Q: What does HSE06 give for the neutral point defect V_{Hg} (site 2 of 3) in Zn2Hg3SeTe4 (#44) (30-atom host supercell, chemical potentials taken from the elemental phases) (remark: doubtful: it includes the strain energy of another functional's geometry)?
A: The ΔEf is 2.3 eV.

Q: What does r2SCAN give for the neutral point defect N_{i} in intermetallic SrPd12 (#71) (26-atom supercell, Pd-rich conditions)?
A: The ΔEf is 0.9 eV.

Q: What does PBEsol give for the neutral point defect O_{i} in Ti10CuSb5 (titanium copper antimonide) (#5) (32-atom host supercell, chemical potentials taken from the elemental phases)?
A: The ΔEf is -4.2 eV.

Task: estimate the r²SCAN+rVV10 result for the neutral point defect F_{i} in h-MnLiBO3 (36-atom host supercell, chemical potentials taken from the elemental phases) (remark: not the ground state).
Answer: ΔEf -2.2 eV

Task: estimate the r²SCAN+D3(BJ) result for the neutral point defect P_{As} in Y6As2PTe3 (#2) (36-atom host supercell, chemical potentials taken from the elemental phases).
Answer: ΔEf -0.2 eV

Task: estimate the PBEsol result for the neutral point defect V_{Ge} in Co3Ga2Ge (cobalt gallium germanide) (#65) (24-atom host supercell, chemical potentials taken from the elemental phases).
Answer: ΔEf 1.0 eV

Q: What does PBEsol give for the neutral point defect V_{Si} (site 4 of 4) in SnSi4 (tin silicide) (#74) (50-atom supercell, Si-rich conditions) (remark: doubtful: it relaxed to a cell whose proportions differ from the given one's by over 8%)?
A: The ΔEf is 1.7 eV.

Q: What does MACE-MPA-0 (machine-learned potential) give for the neutral point defect V_{Te} (site 5 of 7) in Zr3HfSeTe7 (#6) (24-atom host supercell, chemical potentials taken from the elemental phases) (remark: doubtful: it includes the strain energy of another functional's geometry)?
A: The ΔEf is 2.2 eV.

Task: estimate the r2SCAN result for the neutral point defect Al_{Sc} in Sc2GaAlN4 (scandium gallium aluminum nitride) (#12) (32-atom host supercell, chemical potentials taken from the elemental phases).
Answer: ΔEf 1.7 eV

Q: What does optB88-vdW give for the neutral point defect Ca_{i} in portlandite (CaH2O2) (45-atom host supercell, chemical potentials taken from the elemental phases) (remark: doubtful: it includes the strain energy of another functional's geometry)?
A: The ΔEf is 2.1 eV.

Task: estimate the PBEsol result for a neutral As vacancy (site 2 of 2) in La8As4PSe3 (R-3m) (32-atom cell, from the pure elements).
Answer: ΔEf 4.0 eV

Q: What does SevenNet-l3i5 (machine-learned potential) give for the neutral point defect Te_{S} (site 1 of 2) in Hf3S5Te (#157) (27-atom host supercell, chemical potentials taken from the elemental phases) (remark: doubtful: it includes the strain energy of another functional's geometry)?
A: The ΔEf is 1.3 eV.